Relaxed structures from a DFT study of the reaction O-H* + SiMe(OMe)3 + MeNH2 → O-SiMe(OMe)2* + MeOH + MeNH2 (first ligand exchange) on α-cristobalite SiO2(101) with 4.9 single silanols per nm²

They can include metastable forms, forms that only their symmetry keeps from distorting, and reference structures, such as a clean host or a free molecule. Many lattices were held, and may come from another functional. Learned potentials proposed many of the starting structures, and made any amorphous part.

A slab (5 C, 33 H, 1 N, 67 O and 33 Si atoms), relaxed in r2SCAN+rVV10 with the first 40 atoms held:
139
Lattice="12.8567 0 0 -2.0524 12.6918 0 0 0 27.5" pbc="T T F"
H 7.08 2.814 6
H 3.353 5.987 6
H -0.375 9.16 6
H 8.755 12.333 6
H 1.73 0.184 6.474
H 10.859 3.357 6.474
H 7.132 6.53 6.474
H 3.405 9.703 6.474
O 5.86 1.102 7.332
O 2.133 4.275 7.332
O 11.262 7.448 7.332
O 7.535 10.621 7.332
Si 6.589 2.542 7.355
Si 2.862 5.715 7.355
Si -0.866 8.888 7.355
Si 8.264 12.061 7.355
Si 2.254 0.294 7.843
O 9.266 0.518 7.774
Si 11.383 3.467 7.843
O 5.539 3.691 7.774
Si 7.656 6.64 7.843
O 1.812 6.864 7.774
Si 3.929 9.813 7.843
O 10.942 10.037 7.774
O 0 2.816 7.898
O 9.129 5.989 7.898
O 5.402 9.162 7.898
O 1.675 12.335 7.898
Si 5.232 0.017 8.345
O 2.383 1.84 8.29
Si 1.505 3.19 8.345
O 11.512 5.013 8.29
Si 10.634 6.363 8.345
O 7.785 8.186 8.29
Si 6.907 9.536 8.345
O 4.058 11.358 8.29
O 7.806 2.577 8.414
O 4.078 5.75 8.414
O 0.351 8.923 8.414
O 9.48 12.096 8.414
Si 1.652 8.066 8.85
Si 10.777 11.241 8.842
Si 9.11 1.718 8.853
O 10.407 2.68 8.865
Si 5.378 4.892 8.857
O 6.681 5.848 8.865
O 2.953 9.022 8.868
O -0.772 12.189 8.868
O 5.23 0.629 9.844
O 1.539 3.86 9.805
O 10.637 6.992 9.837
O 6.941 10.176 9.823
O 8.962 1.119 10.348
O 1.457 7.48 10.343
O 10.54 10.658 10.326
O 5.189 4.324 10.36
O 0.136 2.151 11.208
Si 0.881 3.59 11.244
O 5.475 8.515 11.235
Si 4.62 0.436 11.329
O 9.178 5.365 11.294
Si 9.983 6.769 11.296
Si 6.274 9.925 11.265
O 1.777 11.716 11.387
O -0.181 4.766 11.575
O 5.262 11.138 11.598
O 3.627 1.659 11.672
O 8.996 7.992 11.658
Si 11.091 10.86 11.828
Si 9.458 1.355 11.875
Si 5.672 4.532 11.895
Si 1.943 7.679 11.873
O -0.315 10.176 11.977
O 7.132 3.886 12.134
O 3.418 7.067 12.109
O 10.936 0.765 12.151
O 9.545 2.928 12.213
O -1.597 12.419 12.216
O 5.814 6.102 12.262
O 2.054 9.236 12.281
O 5.829 0.451 12.41
Si 12.497 1.116 12.36
O 2.037 3.657 12.36
Si 8.675 4.278 12.391
O 11.161 6.757 12.413
Si 4.958 7.465 12.362
O 7.423 9.932 12.399
Si 1.19 10.602 12.399
Si -0.374 5.884 12.728
O 8.415 0.575 12.832
Si 3.337 2.793 12.811
O 0.899 6.878 12.82
Si 8.774 9.133 12.793
O 10.048 10.135 12.83
Si 5.095 12.264 12.752
O 4.621 3.79 12.872
O -0.075 1.79 13.818
O 5.13 8.159 13.835
O 8.855 4.861 13.897
O 1.285 11.196 13.903
H 0.863 1.805 14.092
O 2.934 2.159 14.227
H -0.349 4.241 14.246
H 9.764 5.025 14.179
O -0.654 5.155 14.164
H 6.023 8.136 14.205
H 4.848 10.59 14.2
O 4.899 11.554 14.203
O 8.503 8.523 14.262
H 6.206 2.053 14.518
H 0.916 10.601 14.59
H 3.639 1.593 14.753
H 9.272 8.443 14.865
H 10.667 11.136 14.902
H 2.919 12.686 14.922
H 2.013 8.395 15.18
N 4.791 0.832 15.471
C 5.992 1.68 15.522
H 0.638 7.307 15.451
O 0.253 9.355 15.623
C 1.124 8.225 15.79
H 6.877 1.152 15.891
O 10.615 8.288 15.963
C 10.971 11.114 15.951
H -1.15 11.91 16.099
H 5.797 2.546 16.158
H 11.218 6.306 16.158
H 4.544 0.515 16.403
H 9.482 6.632 16.384
Si -1.198 9.476 16.399
C 10.49 6.999 16.587
H 10.09 11.344 16.557
H 1.419 8.12 16.839
H 10.642 7.083 17.665
O -0.949 9.235 17.999
H 0.943 10.082 18.254
C -0.035 10.024 18.747
H -0.418 11.042 18.888
H 0.094 9.56 19.726

A slab (16 H, 64 O and 32 Si atoms), relaxed in r2SCAN+rVV10 with the first 40 atoms held:
112
Lattice="12.8567 0 0 -2.0524 12.6918 0 0 0 27.5" pbc="T T F"
H 7.08 2.814 6
H 3.353 5.987 6
H -0.375 9.16 6
H 8.755 12.333 6
H 1.73 0.184 6.474
H 10.859 3.357 6.474
H 7.132 6.53 6.474
H 3.405 9.703 6.474
O 5.86 1.102 7.332
O 2.133 4.275 7.332
O 11.262 7.448 7.332
O 7.535 10.621 7.332
Si 6.589 2.542 7.355
Si 2.862 5.715 7.355
Si -0.866 8.888 7.355
Si 8.264 12.061 7.355
Si 2.254 0.294 7.843
O 9.266 0.518 7.774
Si 11.383 3.467 7.843
O 5.539 3.691 7.774
Si 7.656 6.64 7.843
O 1.812 6.864 7.774
Si 3.929 9.813 7.843
O 10.942 10.037 7.774
O 0 2.816 7.898
O 9.129 5.989 7.898
O 5.402 9.162 7.898
O 1.675 12.335 7.898
Si 5.232 0.017 8.345
O 2.383 1.84 8.29
Si 1.505 3.19 8.345
O 11.512 5.013 8.29
Si 10.634 6.363 8.345
O 7.785 8.186 8.29
Si 6.907 9.536 8.345
O 4.058 11.358 8.29
O 7.806 2.577 8.414
O 4.078 5.75 8.414
O 0.351 8.923 8.414
O 9.48 12.096 8.414
Si 10.777 11.239 8.846
Si 9.108 1.72 8.851
O 10.409 2.676 8.866
Si 5.377 4.893 8.857
O 6.681 5.847 8.866
Si 1.647 8.066 8.852
O 2.954 9.017 8.869
O -0.772 12.189 8.868
O 5.274 0.619 9.844
O 1.551 3.839 9.82
O 10.647 7.007 9.825
O 6.941 10.157 9.833
O 8.938 1.136 10.348
O 1.407 7.507 10.349
O 10.545 10.66 10.333
O 5.18 4.333 10.361
O 0.138 2.125 11.205
Si 4.639 0.362 11.302
Si 0.894 3.557 11.26
O 9.219 5.341 11.257
Si 10.003 6.758 11.282
O 5.484 8.505 11.275
Si 6.296 9.907 11.286
O 1.792 11.641 11.292
O 3.621 1.57 11.636
O -0.148 4.736 11.611
O 8.99 7.96 11.648
O 5.282 11.125 11.614
Si 11.082 10.845 11.845
Si 9.45 1.361 11.87
Si 5.674 4.518 11.896
Si 1.927 7.65 11.874
O 3.405 7.023 11.998
O -0.316 10.166 11.985
O 10.921 0.742 12.109
O 7.149 3.897 12.092
O 9.55 2.926 12.241
O -1.603 12.405 12.234
Si 12.475 1.094 12.349
O 5.775 6.074 12.322
O 2.047 9.201 12.339
O 5.794 0.357 12.437
O 2.056 3.569 12.386
Si 8.688 4.288 12.375
O 11.188 6.756 12.382
Si 4.921 7.443 12.371
O 7.453 9.917 12.414
Si 1.2 10.578 12.356
O 8.41 0.58 12.834
Si 3.374 2.711 12.76
O 4.643 3.707 12.847
Si -0.375 5.864 12.754
O 0.913 6.842 12.843
Si 8.797 9.091 12.799
O 10.052 10.109 12.841
Si 5.108 12.248 12.768
O -0.153 1.78 13.811
O 1.321 11.323 13.803
O 8.833 4.929 13.858
O 5.086 8.056 13.865
H 4.875 8.985 14.014
H 0.759 1.762 14.139
O 3.013 2.001 14.183
O -0.726 5.149 14.172
H 9.729 5.072 14.192
O 4.958 11.495 14.207
H -0.419 4.243 14.299
O 8.684 8.454 14.279
H 3.44 1.155 14.362
H 8.047 7.744 14.411
H 1.158 10.797 14.59
H 5.666 11.643 14.84

A slab (3 C, 24 H, 66 O and 33 Si atoms), relaxed in r2SCAN+rVV10 with the first 40 atoms held:
126
Lattice="12.8567 0 0 -2.0524 12.6918 0 0 0 27.5" pbc="T T F"
H 7.08 2.814 6
H 3.353 5.987 6
H -0.375 9.16 6
H 8.755 12.333 6
H 1.73 0.184 6.474
H 10.859 3.357 6.474
H 7.132 6.53 6.474
H 3.405 9.703 6.474
O 5.86 1.102 7.332
O 2.133 4.275 7.332
O 11.262 7.448 7.332
O 7.535 10.621 7.332
Si 6.589 2.542 7.355
Si 2.862 5.715 7.355
Si -0.866 8.888 7.355
Si 8.264 12.061 7.355
Si 2.254 0.295 7.843
O 9.267 0.518 7.773
Si 11.383 3.467 7.843
O 5.539 3.691 7.773
Si 7.656 6.64 7.843
O 1.812 6.864 7.773
Si 3.929 9.813 7.843
O 10.941 10.037 7.773
O 0 2.816 7.898
O 9.129 5.989 7.898
O 5.402 9.162 7.898
O 1.675 12.335 7.898
Si 5.232 0.017 8.345
O 2.383 1.84 8.29
Si 1.505 3.19 8.345
O 11.512 5.013 8.29
Si 10.634 6.363 8.345
O 7.785 8.186 8.29
Si 6.907 9.536 8.345
O 4.058 11.358 8.29
O 7.806 2.577 8.414
O 4.078 5.75 8.414
O 0.351 8.923 8.414
O 9.481 12.096 8.414
Si 10.772 11.238 8.847
Si 9.11 1.721 8.852
O 10.409 2.679 8.863
Si 5.378 4.89 8.852
O 6.68 5.848 8.865
Si 1.652 8.066 8.854
O 2.954 9.022 8.867
O -0.772 12.183 8.87
O 5.246 0.621 9.848
O 1.537 3.844 9.815
O 10.686 7.013 9.818
O 6.916 10.174 9.827
O 5.188 4.294 10.342
O 10.488 10.664 10.329
O 8.955 1.153 10.355
O 1.468 7.497 10.36
O 0.172 2.11 11.231
O 9.223 5.329 11.189
Si 4.625 0.383 11.32
Si 0.897 3.559 11.261
Si 10.009 6.743 11.25
O 5.478 8.528 11.272
Si 6.275 9.94 11.288
O 1.763 11.667 11.31
O -0.161 4.731 11.608
O 8.983 7.937 11.591
O 3.618 1.598 11.676
O 5.282 11.154 11.653
Si 11.04 10.816 11.839
Si 9.451 1.377 11.883
Si 5.689 4.515 11.868
Si 1.94 7.676 11.899
O -0.35 10.145 11.899
O 10.924 0.765 12.136
O 7.167 3.906 12.096
O 3.418 7.082 12.144
O 5.808 6.086 12.211
O 9.572 2.946 12.256
Si 8.707 4.304 12.34
O 2.019 9.235 12.334
Si 1.136 10.587 12.334
O -1.642 12.366 12.263
O 5.785 0.374 12.445
Si 12.484 1.086 12.374
O 2.071 3.627 12.366
O 11.163 6.74 12.387
Si 4.97 7.456 12.381
O 7.462 9.935 12.387
Si -0.38 5.865 12.744
Si 8.759 9.048 12.75
O 8.394 0.625 12.833
Si 3.374 2.76 12.784
O 4.661 3.743 12.849
O 0.896 6.859 12.835
O 10.044 10.03 12.845
Si 5.105 12.276 12.82
O -0.11 1.771 13.832
O 8.909 5.028 13.793
O 1.09 11.232 13.813
O 5.177 8.063 13.873
H 0.82 1.798 14.114
H 6.089 8.248 14.143
O 2.965 2.141 14.223
H 9.808 4.976 14.151
O -0.722 5.153 14.171
H 8.663 7.369 14.221
O 8.421 8.302 14.159
H -0.385 4.258 14.302
O 5.068 11.648 14.3
H 3.508 1.427 14.627
H 4.378 11.027 14.591
H 2.082 8.477 15.055
Si 1.652 11.337 15.325
O 4.303 0.168 15.434
O 2.928 10.332 15.542
H 3.711 8.447 15.747
C 2.739 8.931 15.805
H 6.165 0.142 16.351
H 5.295 1.697 16.361
H -0.134 10.022 16.384
H -0.515 11.743 16.366
C 5.189 0.616 16.468
C 0.291 11.02 16.521
H 2.306 8.791 16.799
H 4.779 0.395 17.458
H 0.629 11.104 17.557

A slab (3 C, 24 H, 66 O and 33 Si atoms), relaxed in r2SCAN+rVV10 with the first 40 atoms held:
126
Lattice="12.8567 0 0 -2.0524 12.6918 0 0 0 27.5" pbc="T T F"
H 7.08 2.814 6
H 3.353 5.987 6
H -0.375 9.16 6
H 8.755 12.333 6
H 1.73 0.184 6.474
H 10.859 3.357 6.474
H 7.132 6.53 6.474
H 3.405 9.703 6.474
O 5.86 1.102 7.332
O 2.133 4.275 7.332
O 11.262 7.448 7.332
O 7.535 10.621 7.332
Si 6.589 2.542 7.355
Si 2.862 5.715 7.355
Si -0.866 8.888 7.355
Si 8.264 12.061 7.355
Si 2.254 0.295 7.843
O 9.267 0.518 7.773
Si 11.383 3.467 7.843
O 5.539 3.691 7.773
Si 7.656 6.64 7.843
O 1.812 6.864 7.773
Si 3.929 9.813 7.843
O 10.941 10.037 7.773
O 0 2.816 7.898
O 9.129 5.989 7.898
O 5.402 9.162 7.898
O 1.675 12.335 7.898
Si 5.232 0.017 8.345
O 2.383 1.84 8.29
Si 1.505 3.19 8.345
O 11.512 5.013 8.29
Si 10.634 6.363 8.345
O 7.785 8.186 8.29
Si 6.907 9.536 8.345
O 4.058 11.358 8.29
O 7.806 2.577 8.414
O 4.078 5.75 8.414
O 0.351 8.923 8.414
O 9.481 12.096 8.414
Si 10.772 11.237 8.847
Si 9.11 1.721 8.852
O 10.409 2.679 8.863
Si 5.378 4.891 8.852
O 6.68 5.848 8.865
Si 1.652 8.066 8.855
O 2.954 9.022 8.867
O -0.772 12.183 8.87
O 5.247 0.621 9.848
O 1.537 3.843 9.815
O 10.685 7.013 9.818
O 6.916 10.174 9.827
O 5.188 4.294 10.343
O 10.487 10.663 10.329
O 8.954 1.152 10.355
O 1.468 7.499 10.36
O 0.169 2.111 11.231
O 9.222 5.328 11.189
Si 4.626 0.384 11.32
Si 0.896 3.559 11.261
Si 10.009 6.743 11.25
O 5.479 8.528 11.272
Si 6.276 9.94 11.288
O 1.763 11.669 11.31
O -0.161 4.732 11.608
O 8.983 7.937 11.591
O 3.619 1.6 11.674
O 5.282 11.154 11.653
Si 11.04 10.816 11.838
Si 9.45 1.376 11.883
Si 5.689 4.516 11.868
Si 1.939 7.679 11.9
O -0.35 10.146 11.896
O 10.922 0.763 12.137
O 7.166 3.907 12.098
O 3.417 7.084 12.144
O 5.807 6.087 12.213
O 9.571 2.946 12.257
Si 8.706 4.304 12.341
O 2.018 9.237 12.336
Si 1.135 10.59 12.334
O -1.643 12.366 12.261
O 5.785 0.374 12.447
Si 12.482 1.085 12.373
O 2.068 3.624 12.368
O 11.163 6.74 12.386
Si 4.969 7.457 12.382
O 7.462 9.934 12.387
Si -0.38 5.866 12.744
O 8.392 0.625 12.833
Si 3.374 2.76 12.784
O 4.659 3.745 12.848
O 0.895 6.861 12.835
Si 8.759 9.047 12.75
O 10.045 10.029 12.845
Si 5.104 12.274 12.82
O -0.11 1.768 13.832
O 8.91 5.028 13.794
O 1.084 11.238 13.812
O 5.176 8.065 13.873
H 0.82 1.792 14.114
H 9.809 4.977 14.15
H 6.086 8.251 14.144
O 2.97 2.138 14.223
O -0.723 5.154 14.171
H 8.662 7.368 14.221
O 8.422 8.302 14.159
H -0.383 4.261 14.304
O 5.068 11.649 14.301
H 3.527 1.436 14.629
H 4.379 11.031 14.598
H 1.981 8.506 15.08
Si 1.654 11.347 15.321
O 4.332 0.167 15.425
O 2.917 10.325 15.539
H 3.65 8.414 15.663
C 2.699 8.926 15.791
H 6.152 0.997 15.903
C 5.272 0.606 16.415
H -0.133 10.052 16.41
H -0.515 11.773 16.354
C 0.292 11.054 16.522
H 2.327 8.783 16.809
H 4.81 1.389 17.02
H 3.532 12.468 17.055
H 0.635 11.164 17.554

A slab (3 C, 24 H, 66 O and 33 Si atoms), relaxed in r2SCAN+rVV10 with the first 40 atoms held:
126
Lattice="12.8567 0 0 -2.0524 12.6918 0 0 0 27.5" pbc="T T F"
H 7.08 2.814 6
H 3.353 5.987 6
H -0.375 9.16 6
H 8.755 12.333 6
H 1.73 0.184 6.474
H 10.859 3.357 6.474
H 7.132 6.53 6.474
H 3.405 9.703 6.474
O 5.86 1.102 7.332
O 2.133 4.275 7.332
O 11.262 7.448 7.332
O 7.535 10.621 7.332
Si 6.589 2.542 7.355
Si 2.862 5.715 7.355
Si -0.866 8.888 7.355
Si 8.264 12.061 7.355
Si 2.254 0.295 7.843
O 9.267 0.518 7.773
Si 11.383 3.467 7.843
O 5.539 3.691 7.773
Si 7.656 6.64 7.843
O 1.812 6.864 7.773
Si 3.929 9.813 7.843
O 10.941 10.037 7.773
O 0 2.816 7.898
O 9.129 5.989 7.898
O 5.402 9.162 7.898
O 1.675 12.335 7.898
Si 5.232 0.017 8.345
O 2.383 1.84 8.29
Si 1.505 3.19 8.345
O 11.512 5.013 8.29
Si 10.634 6.363 8.345
O 7.785 8.186 8.29
Si 6.907 9.536 8.345
O 4.058 11.358 8.29
O 7.806 2.577 8.414
O 4.078 5.75 8.414
O 0.351 8.923 8.414
O 9.481 12.096 8.414
Si 9.107 1.722 8.849
O 10.409 2.678 8.864
Si 5.377 4.888 8.853
O 6.679 5.847 8.866
Si 1.652 8.069 8.862
O 2.958 9.018 8.865
Si 10.775 11.238 8.851
O -0.773 12.188 8.868
O 5.281 0.641 9.83
O 1.534 3.83 9.824
O 10.668 7.008 9.821
O 6.91 10.16 9.834
O 8.928 1.154 10.349
O 5.178 4.28 10.338
O 10.519 10.673 10.341
O 1.462 7.546 10.384
O 0.087 2.147 11.228
O 9.164 5.356 11.2
Si 9.976 6.757 11.25
O 1.759 11.647 11.21
Si 4.595 0.373 11.261
Si 0.869 3.567 11.265
O 5.461 8.527 11.3
Si 6.256 9.939 11.291
O 3.56 1.579 11.559
O -0.149 4.774 11.604
O 8.967 7.971 11.582
O 5.266 11.169 11.626
Si 9.404 1.393 11.878
Si 5.642 4.49 11.877
Si 1.907 7.733 11.935
Si 11.037 10.856 11.863
O -0.348 10.222 11.995
O 10.865 0.765 12.145
O 7.127 3.907 12.129
O 9.534 2.963 12.242
O 5.735 6.061 12.221
O 3.377 7.12 12.185
O -1.682 12.417 12.268
O 5.73 0.398 12.415
Si 12.418 1.118 12.374
O 2.029 3.57 12.394
Si 8.667 4.32 12.351
O 11.124 6.745 12.39
Si 4.937 7.453 12.404
O 1.999 9.283 12.398
O 7.432 9.955 12.403
Si 1.159 10.669 12.365
Si 3.341 2.677 12.731
Si -0.403 5.893 12.748
Si 8.743 9.076 12.747
O 8.331 0.65 12.825
O 4.609 3.682 12.83
O 10.018 10.068 12.846
Si 5.047 12.295 12.769
O 0.85 6.91 12.851
O -0.201 1.817 13.831
O 8.89 5.029 13.806
O 1.216 11.498 13.757
O 5.184 8.035 13.899
H 3.161 0.927 14.094
O 3.022 1.889 14.122
H 9.795 4.982 14.149
H 0.706 1.774 14.168
O -0.752 5.16 14.162
H 8.695 7.407 14.242
H 6.104 8.187 14.158
O 8.404 8.325 14.155
O 4.911 11.585 14.202
H -0.42 4.262 14.285
H 1.804 11.202 14.502
H 3.427 8.856 15.191
H 6.768 10.229 15.409
H 5.14 1.107 15.609
O 2.851 10.806 15.695
Si 4.277 11.648 15.705
H 1.756 9.073 15.779
C 2.795 9.383 15.908
H 6.829 1.314 16.087
C 5.947 0.677 16.21
H 5.987 9.001 16.44
C 6.36 10.03 16.404
O 5.316 10.943 16.727
H 3.117 9.151 16.926
H 7.154 10.144 17.143
H 5.644 0.717 17.259

A slab (3 C, 24 H, 66 O and 33 Si atoms), relaxed in r2SCAN+rVV10 with the first 40 atoms held:
126
Lattice="12.8567 0 0 -2.0524 12.6918 0 0 0 27.5" pbc="T T F"
H 7.08 2.814 6
H 3.353 5.987 6
H -0.375 9.16 6
H 8.755 12.333 6
H 1.73 0.184 6.474
H 10.859 3.357 6.474
H 7.132 6.53 6.474
H 3.405 9.703 6.474
O 5.86 1.102 7.332
O 2.133 4.275 7.332
O 11.262 7.448 7.332
O 7.535 10.621 7.332
Si 6.589 2.542 7.355
Si 2.862 5.715 7.355
Si -0.866 8.888 7.355
Si 8.264 12.061 7.355
Si 2.254 0.294 7.843
O 9.266 0.518 7.774
Si 11.383 3.467 7.843
O 5.539 3.691 7.774
Si 7.656 6.64 7.843
O 1.812 6.864 7.774
Si 3.929 9.813 7.843
O 10.942 10.037 7.774
O 0 2.816 7.898
O 9.129 5.989 7.898
O 5.402 9.162 7.898
O 1.675 12.335 7.898
Si 5.232 0.017 8.345
O 2.383 1.84 8.29
Si 1.505 3.19 8.345
O 11.512 5.013 8.29
Si 10.634 6.363 8.345
O 7.785 8.186 8.29
Si 6.907 9.536 8.345
O 4.058 11.358 8.29
O 7.806 2.577 8.414
O 4.078 5.75 8.414
O 0.351 8.923 8.414
O 9.48 12.096 8.414
Si 10.772 11.238 8.847
Si 9.11 1.72 8.852
O 10.409 2.679 8.864
Si 5.378 4.891 8.853
O 6.68 5.848 8.866
Si 1.652 8.066 8.854
O 2.954 9.022 8.869
O -0.772 12.184 8.87
O 5.248 0.619 9.849
O 1.538 3.842 9.816
O 10.683 7.014 9.818
O 6.916 10.175 9.827
O 5.188 4.296 10.344
O 10.491 10.662 10.329
O 8.956 1.15 10.354
O 1.464 7.497 10.358
O 0.168 2.11 11.232
O 9.221 5.329 11.191
Si 4.626 0.38 11.321
Si 0.898 3.557 11.262
Si 10.009 6.743 11.251
O 5.483 8.523 11.271
Si 6.276 9.938 11.288
O 1.764 11.664 11.31
O -0.158 4.731 11.611
O 8.984 7.937 11.596
O 3.618 1.593 11.675
O 5.28 11.149 11.655
Si 11.042 10.816 11.838
Si 9.452 1.375 11.882
Si 5.689 4.513 11.87
Si 1.94 7.674 11.896
O -0.349 10.144 11.904
O 10.923 0.761 12.139
O 7.166 3.904 12.099
O 3.417 7.077 12.134
O 5.805 6.083 12.22
O 9.572 2.944 12.253
Si 8.707 4.302 12.341
O 2.022 9.232 12.334
Si 1.139 10.584 12.335
O -1.64 12.366 12.26
O 5.784 0.37 12.448
Si 12.483 1.083 12.374
O 2.07 3.619 12.369
O 11.164 6.739 12.385
Si 4.968 7.454 12.379
O 7.462 9.935 12.388
Si -0.379 5.866 12.745
O 8.393 0.623 12.83
Si 3.375 2.753 12.786
O 4.66 3.739 12.849
O 0.898 6.859 12.835
Si 8.759 9.05 12.753
O 10.044 10.033 12.845
Si 5.105 12.273 12.821
O -0.108 1.763 13.834
O 8.911 5.022 13.795
O 1.102 11.228 13.815
O 5.16 8.067 13.871
H 0.823 1.789 14.115
H 9.811 4.974 14.149
H 6.067 8.264 14.145
O 2.97 2.134 14.225
O -0.724 5.159 14.174
H 8.66 7.376 14.229
O 8.424 8.311 14.165
H -0.371 4.272 14.318
O 5.072 11.648 14.302
H 3.51 1.421 14.636
H 4.379 11.033 14.599
H 2.35 8.396 15.029
Si 1.655 11.31 15.332
O 4.275 0.151 15.476
O 2.953 10.331 15.544
C 2.831 8.934 15.851
H 3.834 8.535 15.984
H 6.184 0.236 16.281
H -0.094 9.931 16.37
H -0.53 11.638 16.363
C 5.171 0.566 16.517
C 0.298 10.941 16.518
H 5.141 1.655 16.562
H 2.25 8.798 16.768
H 4.863 0.159 17.485
H 0.625 11.027 17.557

A slab (3 C, 24 H, 66 O and 33 Si atoms), relaxed in r2SCAN+rVV10 with the first 40 atoms held:
126
Lattice="12.8567 0 0 -2.0524 12.6918 0 0 0 27.5" pbc="T T F"
H 7.08 2.814 6
H 3.353 5.987 6
H -0.375 9.16 6
H 8.755 12.333 6
H 1.73 0.184 6.474
H 10.859 3.357 6.474
H 7.132 6.53 6.474
H 3.405 9.703 6.474
O 5.86 1.102 7.332
O 2.133 4.275 7.332
O 11.262 7.448 7.332
O 7.535 10.621 7.332
Si 6.589 2.542 7.355
Si 2.862 5.715 7.355
Si -0.866 8.888 7.355
Si 8.264 12.061 7.355
Si 2.254 0.294 7.843
O 9.266 0.518 7.774
Si 11.383 3.467 7.843
O 5.539 3.691 7.774
Si 7.656 6.64 7.843
O 1.812 6.864 7.774
Si 3.929 9.813 7.843
O 10.942 10.037 7.774
O 0 2.816 7.898
O 9.129 5.989 7.898
O 5.402 9.162 7.898
O 1.675 12.335 7.898
Si 5.232 0.017 8.345
O 2.383 1.84 8.29
Si 1.505 3.19 8.345
O 11.512 5.013 8.29
Si 10.634 6.363 8.345
O 7.785 8.186 8.29
Si 6.907 9.536 8.345
O 4.058 11.358 8.29
O 7.806 2.577 8.414
O 4.078 5.75 8.414
O 0.351 8.923 8.414
O 9.48 12.096 8.414
Si 9.108 1.722 8.849
O 10.409 2.677 8.865
Si 5.377 4.89 8.856
O 6.68 5.846 8.867
Si 1.65 8.068 8.859
O 2.957 9.018 8.866
Si 10.775 11.238 8.851
O -0.773 12.189 8.868
O 5.281 0.638 9.832
O 1.538 3.83 9.825
O 10.663 7.007 9.823
O 6.919 10.154 9.835
O 8.927 1.153 10.349
O 5.18 4.3 10.349
O 10.526 10.675 10.343
O 1.449 7.538 10.376
O 0.087 2.147 11.223
O 9.168 5.358 11.215
O 1.76 11.648 11.221
Si 4.6 0.371 11.265
Si 0.871 3.566 11.264
Si 9.977 6.761 11.256
O 5.471 8.523 11.313
Si 6.265 9.935 11.292
O 3.57 1.58 11.568
O -0.148 4.772 11.602
O 8.972 7.975 11.594
O 5.272 11.168 11.606
Si 9.404 1.389 11.877
Si 5.644 4.505 11.889
Si 1.907 7.719 11.923
Si 11.041 10.86 11.866
O -0.344 10.223 12.007
O 10.867 0.763 12.14
O 7.126 3.913 12.137
O 9.531 2.957 12.242
O 3.376 7.103 12.154
O 5.737 6.07 12.261
O -1.674 12.422 12.269
O 5.737 0.39 12.419
Si 12.419 1.119 12.37
O 2.028 3.564 12.396
Si 8.668 4.317 12.36
O 11.131 6.747 12.391
Si 4.927 7.46 12.419
O 2.004 9.271 12.384
O 7.437 9.958 12.406
Si 1.167 10.658 12.368
Si 3.346 2.682 12.735
Si -0.401 5.89 12.748
O 8.335 0.641 12.826
O 4.609 3.69 12.836
Si 8.748 9.081 12.76
O 10.02 10.079 12.848
Si 5.056 12.283 12.759
O 0.857 6.902 12.851
O -0.204 1.821 13.827
O 8.892 5.01 13.823
O 1.244 11.471 13.772
O 5.097 8.062 13.913
H 3.179 0.936 14.106
O 3.031 1.896 14.13
H 9.805 4.985 14.148
H 0.703 1.78 14.163
O -0.748 5.151 14.16
H 8.67 7.407 14.243
H 5.982 8.318 14.203
O 8.432 8.34 14.173
O 4.92 11.544 14.177
H -0.432 4.245 14.265
H 1.812 11.158 14.517
H 2.595 8.845 14.889
H 5.254 1.054 15.584
O 2.895 10.722 15.73
Si 4.32 11.56 15.682
C 2.796 9.292 15.864
C 6.001 0.584 16.231
H 6.905 1.199 16.186
H 3.727 8.872 16.248
H 1.973 9.077 16.548
O 5.432 10.784 16.582
H 5.617 0.612 17.253
C 5.335 10.656 17.994
H 6.102 9.952 18.319
H 4.354 10.272 18.301
H 5.507 11.618 18.488
